Calculated properties

LC-ωPBE-D3(BJ)/SMD//B3LYP-D4 with no outer waters gives the aqueous conversion of [Zn(C2H6O2)(H2O)4]²⁺ (octahedral, singlet, ligand bound by 2 alcohol OH, protonated at coordinated alcohol O ×2) to [Zn(C2H6O2)(H2O)5]²⁺ (octahedral, singlet, ligand bound by 1 alcohol OH, protonated at alcohol O and coordinated alcohol O) (balanced by liquid water; ligand, in any protonation state: ethylene glycol) (remark: not checked against measurements) a change in standard Gibbs free energy at 25 °C of 18.9 kJ mol⁻¹.
transition-state theory on optB88-vdW//r2SCAN+rVV10 (no better than guessing on published processes) predicts that the initial uptake of RuO4 after the inhibitor N,N-dimethylaniline (100 Pa; a layer with a one-molecule gap in each cell wherever it stays) on bare Ru(0001) versus methylated amorphous SiO2 (a model of SiOCH), with 2.8 Si-CH3 and 1.4 OH per nm² (precursor at 10 Pa) (remark: r2SCAN+rVV10 missed its lab check on sticking probabilities; first steps on ideal surfaces, not a film's selectivity; one patch of a glass that a learned potential made; the slab may have a lower form; this approach missed its lab check on selectivity; uptake on Ru(0001) may be too high; uptake on SiOCH may be too low) has a log10 of the Ru(0001)/SiOCH uptake rate ratio at 150 °C of 12.0, a log10 of the Ru(0001)/SiOCH uptake rate ratio at 250 °C of 10.5 and a log10 of the Ru(0001)/SiOCH uptake rate ratio at 350 °C of 9.5.
DFT (PBEsol) predicts that the band of the Si-O stretch of OH bonded to Si (mixed with the motion of the slab's own bonds; one mode per cell) at the reacting site after the step O-H* + SiPh(OMe)3 → O-SiPh(OMe)2* + MeOH on SiO2 (amorphous, surface OH: 4.1 nm⁻²) (1.5 nm² cell) (remark: not checked against measurements; one small patch, and a learned potential made the glass; the product may have lower forms; rough, from few k-points) has an in-plane IR intensity per cell (x + y) of 150 km/mol.
ωB97M-V//ωB97X-D3(BJ) predicts that the gas-phase dissociation HfMeCl2⁻ → HfCl2⁻ + CH3 (remark: not checked against measurements) has a dissociation energy at 0 K of 2.81 eV.